Simulation summary

Task: estimate the GGA-PBEsol result for tetragonal Fe3Ni5Pt2 (P4/mmm, no. 123).
Answer: cell parameter a 2.579 Å, unit cell dimension c 17.66 Å, crystallographic density Dx 12.03 g/cc, average distance from each atom to its closest neighbor 2.496 Å and shortest interatomic distance d_min 2.471 Å

Experimentally, ZnSiAs2 (I-42d) has a = 5.611 Å (chalcopyrite, 298 K).
Task: estimate the r²SCAN result for chalcopyrite zinc silicon arsenide (I-42d, no. 122).
Answer: cell parameter a 5.606 Å and unit cell dimension c 10.93 Å

Task: estimate the GGA-PBEsol result for a P-on-S substitution (P_S) in cubic CrNi3S4 (P-43m, no. 215) (1/16 substitution).
Answer: cell parameter a 5.117 Å, average distance from the dopant site to its 4 nearest neighbors 2.204 Å and relative variation of the volume per atom -0.650 %

Task: estimate the r²SCAN result for a sheet of ZrVTe4.
Answer: cell parameter a 3.828 Å, unit cell dimension b 6.657 Å and vertical height h between the lowest and highest atoms 3.604 Å